* Al2CS in P3m1: LDA (VWN) mean electron effective mass 0.38 electron masses
* Ba2ScTaO6 in P4/mmm: DFT (PBEsol) (remark: doubtful) mean electron effective mass 0.43 electron masses
* AsSb3STe5 in R3m: PBE+D3(BJ) (remark: doubtful) mean electron effective mass 0.23 electron masses
* ZrTiO4 in Pc: DFT (PBEsol) (remark: doubtful) mean electron effective mass 1.79 electron masses
* YScGa4N6 in Cm, (001)-plane biaxial strain: -1.2%: DFT (PBE) mean electron effective mass 0.42 electron masses
* Sr2HfZrO6 in Fm-3m: revPBE mean electron effective mass 0.52 electron masses
* Pb2TiSnO6 in P4/mmm: AM05 (remark: doubtful) mean electron effective mass 0.71 electron masses
* Mg2CdHgTe4 in Cm, (001)-plane biaxial strain: -1.5%: DFT (PBEsol) mean electron effective mass 0.10 electron masses
* InAl2GaO6 in R3, (0001)-plane biaxial strain: +1%: DFT (PBE) mean electron effective mass 0.29 electron masses
* ScAl3O6 in Cm: DFT (PBEsol) (remark: doubtful) mean electron effective mass 1.15 electron masses
* CSi5N8 in I-4: DFT (PBE) mean electron effective mass 0.55 electron masses
* Sn3SiO8 in P2: DFT (PBEsol) mean electron effective mass 0.21 electron masses
* SnCl4 in P2/c, (001)-plane biaxial strain: +0.8%: PBE+D3(BJ) mean electron effective mass 0.78 electron masses
* CdZn2S2Se in P3m1: PBE+D3(BJ) mean electron effective mass 0.13 electron masses
* ferroelectric orthorhombic ZrO2, (100) plane strained biaxially by +3%, remaining dimensions unchanged: DFT (PBE) (remark: doubtful) mean electron effective mass 1.95 electron masses
* NaAlTe2 in I4/mcm: DFT (PBEsol) mean electron effective mass 0.28 electron masses
* Cd2BVO6 in R3, on the lattice of Mg2BVO6: DFT (PBEsol) mean electron effective mass 1.13 electron masses
* Si2N2O in Cmc21: DFT (PBE) mean electron effective mass 0.45 electron masses
* Ba2TiPbO6 in Fm-3m: DFT (PBE) mean electron effective mass 0.37 electron masses
* PbSiO3 in Pm-3m, (111)-plane biaxial strain: +0.8%: PBE+SOC mean electron effective mass 0.27 electron masses
* In2GaAlO6 in P-6m2, (11-20)-plane biaxial strain: -2%: DFT (PBEsol) mean electron effective mass 0.24 electron masses
* BiOBr in P4/nmm, at the lattice parameters of BiOCl: PBE+D3(BJ) mean electron effective mass 0.47 electron masses
* CsLiMoS4 in F-43m: vdW-DF-cx mean electron effective mass 3.13 electron masses
* Ca3Zn2CdS3Se3 in P31m: RPBE mean electron effective mass 0.17 electron masses
* SiGe in Imm2, -0.8% [100] uniaxial strain: GFN1-xTB (tight binding) (remark: doubtful: the gap is so narrow that the bands may be inverted) mean electron effective mass 0.32 electron masses
* Hf2ZrTiO8 in C222, (001)-plane biaxial strain: +1%: DFT (PBE) mean electron effective mass 0.92 electron masses
* SrPbTiSnO6 in P4mm, at the lattice parameters of BaSrTiSnO6: revTPSS (remark: doubtful) mean electron effective mass 0.73 electron masses
* InAl3P2As2 in Pm, +2.4% biaxial strain in the (001) plane, other dimensions held: MS2 mean electron effective mass 0.35 electron masses
* Ba2ZrSnO6 in C2/m, at the lattice parameters of Pb2ZrSnO6: r2SCAN meta-GGA mean electron effective mass 0.40 electron masses
* SnWO5 in Cc, -1% [010] uniaxial strain: DFT (PBEsol) (remark: doubtful) mean electron effective mass 1.43 electron masses
* hexagonal GaP, (0001)-plane biaxial strain: -0.75%: DFT (PBEsol) mean electron effective mass 0.32 electron masses [experiment: GaP (F-43m): electron mass 0.25 m_e (n-type, cyclotron mass, B along [100], pulsed-field cyclotron resonance)]
* In2AlSb3 in Imm2: DFT (PBE) (remark: doubtful: the gap is so narrow that the bands may be inverted) mean electron effective mass 0.02 electron masses